Simulation summary

We ran DFT (PBE) on MnP-type iron arsenide (+1.5% biaxial strain in the (100) plane) (remark: doubtful) and found that its density of electronic states g(E) within roughly 0.2 eV on either side of the Fermi level is 0.355 states/eV per atom. We ran WC on damiaoite (PtIn₂) and found that its density of electronic states g(E) within roughly 0.2 eV on either side of the Fermi level is 0.376 states/eV per atom and its average band velocity magnitude at E_F is 11.44 10⁵ m/s. When orthorhombic BiVN₂F₂ (space group Cmmm, #65) (+6.75% shear strain between [001] and [100]) is calculated with revTPSS, the density of electronic states g(E) within roughly 0.2 eV on either side of the Fermi level is 0.251 states/eV per atom, the DOS spin polarization near E_F is -8.13 % and the maximum atom-resolved spin moment is 1.187 μ_B. When L12 AuCu₃ (-1.6% biaxial strain in the (001) plane) is calculated with DFT (r2SCAN), the density of electronic states g(E) within roughly 0.2 eV on either side of the Fermi level is 0.269 states/eV per atom, the strain energy E_s is 3.580 meV per atom and the mean in-plane stress σ_∥ (positive = tensile) is -2.823 GPa. We ran SCAN on rhombohedral Mn₂FeCuSb₂ (space group R3m, #160) and found that its density of electronic states g(E) within roughly 0.2 eV on either side of the Fermi level is 0.574 states/eV per atom, its DOS spin polarization near E_F is -16.93 % and its maximum atom-resolved spin moment is 4.004 μ_B. We ran rSCAN on rhombohedral Nb₃Mo₃Al₂ (space group R32, #155) (-1% biaxial strain in the (0001) plane) and found that its density of electronic states g(E) within roughly 0.2 eV on either side of the Fermi level is 0.916 states/eV per atom. We ran vdW-DF-C09 on rhombohedral Co₂NiAg (space group R3m, #160) and found that its density of electronic states g(E) within roughly 0.2 eV on either side of the Fermi level is 0.944 states/eV per atom, its average band velocity magnitude at E_F is 3.177 10⁵ m/s, its DOS spin polarization near E_F is -63.96 % and its maximum atom-resolved spin moment is 1.652 μ_B. We ran DFT (PBEsol) on monoclinic NbW₂Mo (space group P2/m, #10) (+2% biaxial strain in the (001) plane) and found that its density of electronic states g(E) within roughly 0.2 eV on either side of the Fermi level is 0.431 states/eV per atom, its average band velocity magnitude at E_F is 7.569 10⁵ m/s, its strain energy E_s is 16.84 meV per atom and its mean in-plane stress σ_∥ (positive = tensile) is 8.474 GPa.